At the r2SCAN level, the (10-10) surface plane of U4ReOsAl6 in P-3m1 (13.6 Å slab) (remark: doubtful: the cells may differ in a second way, such as a distortion that only some of them made, so their differences needn't come from the stated change) shows a magnetic moment per atom of 0.54 μB per atom.
At the r2SCAN level, neutral Cu_Pd in CaLaPdCu in F-43m (32 atoms per supercell) shows a density of states N(E) averaged over approximately E_F ± 0.4 eV of 0.619 states/eV per atom.
At the HSE06 level, In_Sn (9-fold site) in LaRh6Sn4 in P-6m2 (substituted fraction x = 1/12) shows a density of states N(E) averaged over approximately E_F ± 0.4 eV of 0.328 states/eV per atom.
According to r2SCAN-L, Mg_Sc in ScIr3B2 in P6/mmm (16.7% Mg doping) (remark: doubtful: the cell's symmetry or starting geometry may have kept it from a lower structure) has a density of states N(E) averaged over approximately E_F ± 0.4 eV of 0.307 states/eV per atom.
At the BEEF-vdW level, TaRhSi in Pnma (remark: doubtful: it includes the strain energy of another functional's geometry) shows a formation energy from the elements of -0.80 eV per atom.
According to r2SCAN, O_F in PdNF in P-1 (substituted fraction x = 1/12) has a density of states N(E) averaged over approximately E_F ± 0.4 eV of 0.290 states/eV per atom.
At the PBEsol level, Bi_Se in USiSe in I4/mmm (25% Bi doping) shows a lattice parameter along the a axis of 3.915 Å, a lattice constant c of 16.20 Å, a ⟨d⟩ from the doped site to its 5 NNs of 2.956 Å and a relative variation of the volume per atom of 5.478 %.
At the HSE06 level, Ag_Au in Mg4AuZn3 in R-3m (substituted fraction x = 1/4) shows a density of states N(E) averaged over approximately E_F ± 0.4 eV of 0.270 states/eV per atom.
According to PBEsol, the (10-10) surface plane of Au2Cu3In in P-62m (17.0 Å slab) has a calculated E_g of 0.00 eV.
At the r2SCAN level, neutral Va_C in RbLaSiC4N8 in I-4 (30-atom supercell, referenced to the pure elements) shows an E_form of 2.98 eV.
At the r2SCAN level, Al_Co in HfFeCo4 in F-43m (substituted fraction x = 1/16) shows a lattice parameter along the a axis of 6.733 Å, a ⟨d⟩ from the doped site to its 6 NNs of 2.396 Å and a relative variation of the volume per atom of 1.132 %.
According to LDA, Pt substituting for Ir in Mg3TaIr4 in P4/mmm (1 in 16) has a density of states N(E) averaged over approximately E_F ± 0.4 eV of 0.234 states/eV per atom.
At the SG4 level, Br substituting for S (site 1 of 2) in Pb5S3Se2 in C2/m (1 in 9) (remark: doubtful: it includes the strain energy of another functional's geometry) shows a ΔE_sub of -0.04 eV.
At the r2SCAN level, Al_Co in L10 CoPt in P4/mmm (substituted fraction x = 1/16) shows a lattice parameter along the a axis of 2.690 Å, a lattice constant c of 3.715 Å, a ⟨d⟩ from the doped site to its 12 NNs of 2.689 Å and a relative variation of the volume per atom of 0.730 %.
At the SG4 level, an atomically thin sheet of Ge2STe in Pmc21 (1-layer slab) shows an ionization potential of 4.37 eV.
According to PBEsol, neutral Va_Hf (site 2 of 3) in Hf6NbC7 in R-3m (42 atoms per supercell) has a density of states N(E) averaged over approximately E_F ± 0.4 eV of 0.288 states/eV per atom.